First-principles data

At the r²SCAN+U+rVV10 level, tetragonal GdBiCuO<sub>4</sub> (I4mm) shows an electric field gradient (EFG) V<sub>zz</sub> at gadolinium nuclei of -5.28 ×10²¹ V/m², a gadolinium electric field gradient (EFG) asymmetry parameter of 0.02, a magnitude of e²qQ/h at the Gd site of 162 MHz, a maximum gadolinium nuclear quadrupole resonance (NQR) frequency of 81.1 MHz, an electric field gradient (EFG) V<sub>zz</sub> at bismuth nuclei of -11.1 ×10²¹ V/m² and a bismuth electric field gradient (EFG) asymmetry parameter of 0.00.
According to r2SCAN, monoclinic Sc<sub>3</sub>Te<sub>2</sub>S<sub>2</sub> (C2/m) (remark: metallic, and in good metals electrons carry most of the heat) has a B/G of 1.63, a longitudinal sound velocity v<sub>L</sub> of 4.93 km s⁻¹, a shear wave velocity of 2.86 km s⁻¹, a mean acoustic wave velocity of 3.18 km s⁻¹, a θ<sub>Debye</sub> of 329 K and a minimum lattice contribution to the thermal conductivity of 0.72 W/m-K.
According to r2SCAN, ScMgZn17 (R3m) has a Sc 3d electron count per atom (filled states) of 2.4, a DOS-weighted average of E − E<sub>F</sub> over occupied Sc 3d states of -1.59 eV, a Zn 3d electron count per atom (filled states) of 10 and a DOS-weighted average of E − E<sub>F</sub> over occupied Zn 3d states of -7.98 eV.
At the r2SCAN level, monoclinic Cu<sub>3</sub>Au<sub>4</sub> (C2/m) shows an interband ε<sub>2</sub> at 0.5 eV of 42, an interband ε<sub>2</sub> at 0.75 eV of 24, an interband ε<sub>2</sub> at 1 eV of 8.8, an interband ε<sub>2</sub> at 1.25 eV of 4.0, an interband ε<sub>2</sub> at 1.5 eV of 2.7 and an interband ε<sub>2</sub> at 2 eV of 7.5.
According to r2SCAN, tetragonal Ta<sub>4</sub>W<sub>3</sub>Cr (P4/mmm) has an interband ε<sub>2</sub> at 0.5 eV of 54, an interband ε<sub>2</sub> at 0.75 eV of 26, an interband ε<sub>2</sub> at 1 eV of 25, an interband ε<sub>2</sub> at 1.25 eV of 26, an interband ε<sub>2</sub> at 1.5 eV of 19 and an interband ε<sub>2</sub> at 2 eV of 16.
According to r²SCAN+U shifted to the HSE06 gap, orthorhombic dirubidium uranium hexafluoride (Immm) has an a-axis refractive index at 589 nm of 1.49, a refractive index along the b axis at 589 nm of 1.49 and a refractive index n<sub>c</sub> at 589 nm of 1.51. In the lab, Rb2UF6 (phase not stated) shows a refractive index of 1.477 (middle principal value) and a refractive index of 1.487 (greatest principal value).
According to HSE06, monoclinic CsCrH<sub>2</sub>F<sub>6</sub> (C2/c) has a calculated E<sub>g</sub>^dir of 5.32 eV.
According to r2SCAN, hexagonal titanium(II) selenide (P-6m2) (remark: metallic, and in good metals electrons carry most of the heat) has a B/G of 1.44, a longitudinal sound velocity v<sub>L</sub> of 6.21 km s⁻¹, a shear wave velocity of 3.73 km s⁻¹, a mean acoustic wave velocity of 4.13 km s⁻¹, a θ<sub>Debye</sub> of 477 K and a minimum lattice contribution to the thermal conductivity of 1.1 W/m-K.
At the r2SCAN level, rhombohedral potassium metathioborate (R-3c) shows a bulk elastic modulus of 18 GPa.
According to HSE06, KIrZnH6 (P312) has a calculated bandgap of 3.78 eV.
At the r2SCAN level, hexagonal EuCuSb (P6<sub>3</sub>/mmc) shows a lightness in the CIE L*a*b* color space of 76, a CIE a* of -5, a b* of 5 and a CIELAB chroma C* of 7.
At the r²SCAN+U level, rhombohedral lanthanum chromium borate (R32) shows a bulk elastic modulus of 185 GPa.